First-principles data

According to TM, Ag2FeSnSeS3 (Pmn21) (remark: not the ground state; doubtful: it includes the strain energy of another functional's geometry) has an Ag2FeSnSe4–Ag2FeSnS4 mixing energy (Pmn21 endmembers as reference) of 1.769 meV per atom.